DFT results

Al4GaPt3Ca2 (P-4m2, No. 115) by r2SCAN → states at the Fermi level 0.45 per eV per atom
telluronevskite (Bi3TeSe2) (P-3m1) by r²SCAN+rVV10 → band centre from the Fermi level (filled shells, Te 5p) -2.97 eV, electrons per atom (filled shells, Se 4p) 4.4, band centre from the Fermi level (filled shells, Se 4p) -3.27 eV
FeCu6Zn5 (Cmmm) by r2SCAN → nearest neighbours (Cu–Zn) 2.49 Å, nearest neighbours (Fe–Cu) 2.52 Å
Li3FeV(PO4)2F2 (P-1) by r²SCAN+U shifted to the HSE06 gap → refractive index at long wavelengths 1.69, electronic permittivity 2.86, refractive index at 589 nm 1.72, birefringence at long wavelengths 0.114, birefringence at 589 nm 0.144, onset of direct absorption at 1 per μm 3.15 eV
Zn2Cu5Ti (I4/mmm, No. 139) by r2SCAN → states at the Fermi level 0.30 per eV per atom
Co3OF5 (P-1, No. 2) by r²SCAN+U → electron mass (at 6° from the normal to the ab plane) 5.0 m_e, electron mass (at 7° from a) 14 m_e
C4H4O5N (P-1, No. 2) by r²SCAN+rVV10 → gap slope with pressure 26.7 meV/GPa, calculated gap slope with log volume -0.49 eV, calculated least direct gap slope with log volume -0.74 eV, hydrostatic bulk modulus 18.5 GPa
FeMg2B6 (Pbam, No. 55) by r2SCAN → mean Bader basin volume (Mg) 4.8 Å³, mean Bader basin volume (Fe) 10.0 Å³, mean Bader basin volume (B) 9.9 Å³
Pt11W3 (Amm2, No. 38) by r2SCAN → shear modulus 97.3 GPa, Young's modulus 263 GPa, Poisson ratio 0.35, density 21 g/cm³, hydrostatic bulk modulus 299 GPa, universal anisotropy index 0.55
Al2Ga2Zn3 (P-1, No. 2) by r2SCAN → interband ε2 (0.5 eV) 127, interband ε2 (0.75 eV) 95, interband ε2 (1 eV) 79, interband ε2 (1.25 eV) 48, interband ε2 (1.5 eV) 42, interband ε2 (2 eV) 27
Ca4PbPo5 (I4/mmm) by r²SCAN+rVV10 → energy above hull 8 meV/atom, cohesive energy 3.78 eV/atom, density 6.73 g/cm³, formation energy with spin-orbit coupling -1.245 eV/atom
Mg30MnVO32 (P4/mmm) by r²SCAN+U → energy above hull 10 meV/atom, density 3.72 g/cm³
PtCaGeSi2 (I4mm, No. 107) by r2SCAN → electrons per atom (filled shells, Si 3p) 2.8, band centre from the Fermi level (filled shells, Si 3p) -4.26 eV
VLa2N2 (C2/m, No. 12) by r2SCAN → nearest neighbours (V–N) 1.87 Å, nearest neighbours (La–N) 2.51 Å
IrNiGe2 (Pmn21, No. 31) by r2SCAN → states at the Fermi level 0.16 per eV per atom
ZnSbF6 (R-3, No. 148) by r2SCAN → states at the Fermi level per eV per atom of its element (Zn 3d) 0.029, states at the Fermi level per eV per atom of its element (Sb 5s) 1.13, states at the Fermi level per eV per atom of its element (Sb 5p) 0.010, states at the Fermi level per eV per atom of its element (F 2p) 0.18